Simulation summary

At the HSEsol level, HgSnS2 (space group P-1) shows a calculated E_g of 0.00 eV.
In the lab, CuSrO2 (phase not stated) shows an optical gap of 1.8 eV. According to GAM, CuSrO2 (space group Cmmm) has a calculated E_g of 0.00 eV.
According to HISS, the (110) surface of HfTi3C2N2 (space group P4mm) (8.7 Å film) has a calculated E_g of 0.00 eV.
According to HSE06, OsBaF6(11-20) surface (space group R-3) (thickness t = 3.7 Å) has a calculated E_g of 2.37 eV.
According to PBEsol+DMFT, AlAg2Co3 (space group C2/m) has a calculated E_g of 0.00 eV.
At the r2SCAN+rVV10 level, YNiP2 (space group I-4m2) shows a calculated E_g of 0.00 eV.
According to HSE06, CuPdSr2As2(11-20) surface (space group P-6m2) (thickness t = 6.3 Å) has a calculated E_g of 0.00 eV.
At the HSE06 level, GaHf2C (space group P6_3/mmc) shows a calculated E_g of 0.00 eV.
At the rMS-RPBEl level, GaZnMg4 (space group P4/mmm) shows a calculated E_g of 0.00 eV.
At the r2SCAN+SOC level, Ti4HfC5(110) surface (space group C2/m) (thickness t = 8.8 Å) shows a calculated E_g of 0.00 eV.
According to HISS, Cu3AgRu2(010) surface (space group Amm2) (thickness t = 5.0 Å) has a calculated E_g of 0.00 eV.
According to HSE06, Sc2SbSe(100) surface (space group Pnma) (thickness t = 6.8 Å) has a calculated E_g of 0.00 eV.
According to HSE06, Al3CuAg3 (space group I4mm) has a calculated E_g of 0.00 eV.
At the rev-vdW-DF2 level, InAl3B4Sb6As2 (space group Cm) shows a calculated E_g of 0.00 eV.
According to HSE03, Pd3Ta (space group P6_3/mmc) has a calculated E_g of 0.00 eV.
According to HSE06, the (101) surface of Zn2GeTe4 (space group I-42m) (10.6 Å film) has a calculated E_g of 1.79 eV.